First-principles data

| formula | space group | theory | rigidity modulus [GPa] | Young's modulus of elasticity [GPa] |
|---|---|---|---|---|
| NbGaSb (niobium gallium antimonide) | P4/nmm | r2SCAN+rVV10 | 87 | 213 |
| V3Pd25In4 | Fm-3m | r²SCAN | 50 | 136 |
| Cs8PdI6 | Pm-3m | r2SCAN+rVV10 | 8 | 19 |
| HfSnB (hafnium tin boride) | P3̄m1 | r²SCAN | 83 | 205 |